* ordered In0.25Al0.75P (R3m), (10-10) in-plane biaxial strain of +1.5%: PET-MAD-S 1.6+D3(BJ) (machine-learned potential) volume 21.9 Å³ per atom
* TiMo2TaS8 (P3m1): PBEsol (remark: doubtful: it includes the strain energy of another functional's geometry) formation energy -1.10 eV per atom
* ordered Mg0.5Zn0.5O (P3m1), (0001) in-plane biaxial strain of -2%: PBEsol hole mass (harmonic mean over directions) 0.843 m_e, energy relative to the unstrained cell 6.502 meV/atom, mean in-plane stress, positive in tension -4.331 GPa
* Na2V2O3S3 (R3m): PBE (remark: doubtful) density of states within about 0.2 eV of the Fermi level 0.345 states/eV per atom
* chalcopyrite AgGaTe2: MACE-MPA-0 (machine-learned potential) formation energy -0.32 eV per atom; vs experiment: formation enthalpy -140.2 kJ/mol
* YScInN3 (Cmcm): PBE volume 13.2 Å³ per atom
* Ta2O5 (Pmm2): r2SCAN lattice constant a 3.839 Å, lattice constant b 7.334 Å, lattice constant c 6.198 Å, density 8.410 g/cm³, mean distance to the nearest neighbour 1.937 Å, shortest distance from O to its first shell of neighbours 1.920 Å; vs experiment: Ta2O5 (phase not stated): density 8.2 g/cm³ (given as specific gravity)
* CuFeOTe (P3m1): PBE (remark: not the ground state) volume 17.3 Å³ per atom
* PbBi6Se10 (R-3m): LDA volume 27.9 Å³ per atom
* LaAgPb5 (P4/mmm): PET-OMAD-S (machine-learned potential) bulk modulus 45 GPa
* CrTiN2 (P4/mmm): PBE magnetic moment 0.60 μB per atom
* ordered TiSi0.5Ge0.5 (P2/m), under biaxial strain of +3% in the (001) plane, other dimensions fixed: PBE lowest optical phonon at the zone centre (negative if imaginary) 58.28 cm⁻¹